Simulation summary

Q: What does HSE06 give for CrMnPt4Al2 (space group P4/mmm) (remark: not the ground state)?
A: The magnetic moment is 1.11 μB/atom.

Task: estimate the r²SCAN result for Ni7Co (space group R-3m) (in the unit cell of Mn7Co) (remark: doubtful: a control may not isolate what it is meant to, or may not be quite as described).
Answer: magnetic moment 0.87 μB/atom